Simulation summary

## CH3C* + O* → CH2C* + OH* on Ru(0001)
rev-vdW-DF2 results
remark: this method missed its lab check
energy barrier measured from the isolated adsorbed reactants: 1.58 eV

## the product complex of the gas-phase ligand exchange CoCl2 + AlH3 → CoHCl + AlH2Cl, quartet
r2SCAN-D4//ωB97X-D3(BJ) results
remark: not checked against measurements
H(298 K) − ΣH(free reactants, 298 K): -159.0 kJ mol⁻¹

## single gas-phase pair of neutral Ne and Rh atoms, putative electronic ground state
scalar-relativistic r2SCAN results
E_HOMO at R = 1.1 Å: -4.21 eV
E_HOMO at R = 1.2 Å: -4.56 eV
E_HOMO at R = 1.3 Å: -4.48 eV
E_HOMO at R = 1.4 Å: -3.67 eV
E_HOMO at R = 1.5 Å: -3.42 eV
E_HOMO at R = 1.6 Å: -4.05 eV

## the 180° domain wall on (010) in polar orthorhombic (Pca21) HfO2, with the tetragonal pattern kept and the polar layers in register, strained across the polar axis by +3% along a and 0% along b
r2SCAN+rVV10 results
mean Hf bond length in the bulk-like region of a domain: 2.160 Å
mean bond length of Hf at the wall: 2.181 Å
Hf mean bond length (moving domain wall, transition state): 2.237 Å

## B4C in Cm, interstitial Al
r2SCAN with HSE06 band edges results
remark: a lower state may be missing; an unsure finite-size correction; a charge may not be stable; the host's gap may be too narrow
(3+/2+) defect level above the top of the valence band: 1.68 eV
(3+/2+) defect level below the bottom of the conduction band: 2.12 eV

## cubic Co in Fm-3m, N_i, FM, p_NH3 = p_H2 = 1 bar, compound phases excluded
r2SCAN on rescaled RPBE geometries results
remark: the same calculation in RPBE missed its lab check on heats of solution; this functional tends to overestimate metals' moments
log10 of the nitrogen solubility (atoms per host atom) at 100 °C: -22.8
log10 of the nitrogen solubility (atoms per host atom) at 400 °C: -12.1
log10 of the nitrogen solubility (atoms per host atom) at 800 °C: -6.9

## amorphous SiO2 (4.1 F nm⁻²), ligand transfer F* + HCl → Cl* + HF, which hands Cl to a top Si atom (originally bonded to 3 O and 1 F), 1.45 nm² surface cell
RPBE//r2SCAN+rVV10 results
remark: r2SCAN+rVV10 missed its lab check on barriers; one patch of a glass that a learned potential made
reaction barrier with respect to the adsorbed reactant: 1.71 eV
TS energy relative to separated reactants: 1.87 eV
transition-state energy relative to the adsorbed products: 1.34 eV
maximum energy climb along the path through desorption, from any state to a later one: 1.87 eV

## Si(100)-(2×1) surface with two H per dimer (one on each atom) versus an amorphous SiO2 surface with 4.1 OH sites per nm², initial uptake of HfCl4 after the inhibitor butylphosphonic acid (100 Pa; a full layer wherever it stays), gas-phase precursor at a pressure of 10 Pa
transition-state theory on optB88-vdW//r2SCAN+rVV10 (no better than guessing on published processes) results
remark: r2SCAN+rVV10 missed its lab check on sticking probabilities; first steps on ideal surfaces, not a film's selectivity; one patch of a glass that a learned potential made; the slab has a lower form; this approach missed its lab check on selectivity; uptake on SiO2 may be too high
base-10 logarithm of the ratio of uptake rates on H-passivated Si versus SiO2 at 150 °C: -24.0
base-10 logarithm of the ratio of uptake rates on H-passivated Si versus SiO2 at 250 °C: -19.8
base-10 logarithm of the ratio of uptake rates on H-passivated Si versus SiO2 at 350 °C: -17.0